Simulation summary

compound  case  theory  remark  log10 k<sub>fwd</sub> (k<sub>fwd</sub> in s⁻¹, adsorbed reactant) at 250 °C
clean TiN (100) facet  reaction LaCp3 → La(C5H5)2* + C5H5* (LaCp3 = tris(cyclopentadienyl)lanthanum) at a full inhibitor layer of butanethiol (bound by BuSH → C4H9S* + ½ H2; 5.6 per nm²), 1.78 nm² supercell, gas pressure 10 Pa  transition-state theory on rev-vdW-DF2//r2SCAN+rVV10  not checked against measurements; a surface atom is drawn up, over an unknown barrier; from a constrained structure, not a true saddle; its electronic state is in doubt; the inhibitors move aside, over an unknown barrier; the reference layer relaxed to a lower form; the top may be a constrained point on the way into the layer; with estimated vibrations  -73.5
bare (111) face of copper  reaction HfCp(NMe2)3 → Hf(C5H5)(NMe2)2* + NMe2* (HfCp(NMe2)3 = (cyclopentadienyl)tris(dimethylamido)hafnium) at a full inhibitor layer of isopropanol (bound by iPrOH → C3H7O* + ½ H2; 3.4 per nm²), 1.48 nm² supercell, gas pressure 10 Pa  transition-state theory on optB88-vdW//r2SCAN+rVV10  not checked against measurements; the inhibitors move aside, over an unknown barrier; with estimated vibrations  -13.2
bare (0001) face of ruthenium  reaction [C9H15N2]* + HfCl4 → Cl* + [C9H15N2]HfCl3* at a full inhibitor layer of 1,3-diisopropylimidazol-2-ylidene (bound by IiPr → C9H15N2* + ½ H2; 1.9 per nm²), 1.57 nm² supercell, gas pressure 10 Pa  transition-state theory on optB88-vdW//r2SCAN+rVV10  not checked against measurements; with estimated vibrations  -9.5
amorphous HfO<sub>2</sub> (6.7 OH/nm²) after the reaction O-H* + Ru(PhEt)(Et-chd) → O-Ru(PhEt)(Et-chd·H)*  reaction Ru(PhEt)(Et-chd·H)* + H2 → Ru(Et-chd·H)(H2)* + PhEt (with further changes of bonds), 1.19 nm² supercell, gas pressure 10 Pa  transition-state theory on optB88-vdW//r2SCAN+rVV10  not checked against measurements; a lower path may exist; one patch of a glass that a learned potential made; the precursor's own reaction is doubtful; the saddle covers only part of the step; with estimated vibrations  -0.5